Computed values

Q: What does GGA-PBE give for a neutral Cs interstitial in CsGaS2-mC16 in C2/c (32-atom cell)?
A: The total spin moment ms of the cell is 1 μB and the largest local spin magnetic moment μ_spin is 0.201 μB.

Q: What does GGA-PBEsol give for a F dopant on an O site (F(O)) (site 1 of 3) in Te2GeO6 in P21/c, no. 14 (8.33% F)?
A: The total spin moment ms of the cell is 1 μB.

Task: estimate the r²SCAN result for a Si dopant on a Sb site (Si(Sb)) in filled skutterudite LaFe4Sb12 (8.33% Si).
Answer: total spin moment ms of the cell 1.991 μB and largest local spin magnetic moment μ_spin 1.298 μB

Task: estimate the GGA-PBE result for a Sn dopant on an In site (Sn(In)) in In2Al2S5O in C2, no. 5 (12.5% Sn) (remark: doubtful: the moment doesn't fit the electron count, so bands are partly filled on this k-mesh).
Answer: total spin moment ms of the cell 0.889 μB and largest local spin magnetic moment μ_spin 0.287 μB

Q: What does GGA-PBE give for I substituting for Te in BaCd2CTe in P3m1 (1 in 6) (remark: doubtful: the moment doesn't fit the electron count, so bands are partly filled on this k-mesh)?
A: The total spin moment ms of the cell is 0.556 μB and the largest local spin magnetic moment μ_spin is 0.015 μB.

Q: What does PBE+D3(BJ) give for Sb substituting for W (next to 6 S) in W2Mo2S7Te in P3m1 (1 in 6) (remark: doubtful)?
A: The total spin moment ms of the cell is 0.099 μB and the largest local spin magnetic moment μ_spin is 0.031 μB.

Task: estimate the GGA-PBE result for an Al dopant on a Si site (Al(Si)) in ordered Ge1.5Si1.5N4 in P-6, no. 174 (1 in 6) (remark: doubtful: the moment doesn't fit the electron count, so bands are partly filled on this k-mesh).
Answer: total spin moment ms of the cell 0.778 μB and largest local spin magnetic moment μ_spin 0.124 μB

Q: What does r²SCAN give for a neutral Zn monovacancy (V(Zn)) in zinc-blende ZnTe (32-atom cell) (remark: doubtful)?
A: The total spin moment ms of the cell is 0.238 μB and the largest local spin magnetic moment μ_spin is 0.022 μB.